Simulation summary

Crystal	Symmetry	System	Method	Remark	Result	measured
6H-CdI2	P-3m1, #164	two-dimensional (2D) nanosheet, 3-layer	HSE06+D3(BJ)	-	E_vac − E_VBM 6.92 eV	-
TiMoN	I41md	-	r²SCAN+D3(BJ)	-	D(E) averaged from about 0.2 eV below to about 0.2 eV above EF 0.642 states/eV per atom	-
BN	P-6m2, #187	two-dimensional (2D) nanosheet, 4-layer	PBE	doubtful	CBM depth below vacuum 1.52 eV	BN (cubic, F-43m): electron affinity -0.3 eV
tantalum molybdenum sulfide TaMoS4	P-3m1, #164	-	r²SCAN+rVV10	-	D(E) averaged from about 0.4 eV below to about 0.4 eV above EF 0.305 states/eV per atom	-
HfZr3C3N	Amm2	-	optB88-vdW	-	mean atomic volume 12.6 Å3/atom	-
HfTiSiGeTe8	-	two-dimensional (2D) nanosheet	PBEsol0	doubtful	E_vac − E_VBM 5.46 eV	-
VGe2Sb	R3m, #160	-	LDA	-	elastic stiffness coefficient c13 50.36 GPa; elastic stiffness coefficient c33 134.7 GPa; elastic stiffness coefficient c44 28.34 GPa; Poisson's ratio (Voigt–Reuss–Hill average) 0.320; longitudinal wave speed cL in a polycrystal 4.023 km s⁻¹; vt (polycrystal) 2.072 km s⁻¹	-
intermetallic LiPt7	Fm-3m, #225	-	vdW-DF-C09	-	D(E) averaged from about 0.4 eV below to about 0.4 eV above EF 0.968 states/eV per atom	-